First-principles data

dielectric-dependent range-separated hybrid r²SCAN gives hafnium vacancy in free-standing single-layer 1T-HfSe2 (remark: the same atoms are lower as another defect; no stable state was found at the charge between them; a charge is only barely stable; such values missed their lab check) a (2+/0) defect level above the top of the valence band of 0.08 eV, a (2+/0) defect level below the bottom of the conduction band of 1.97 eV and a charge-state transition energy E(+2/0) on the absolute vacuum scale of -6.41 eV.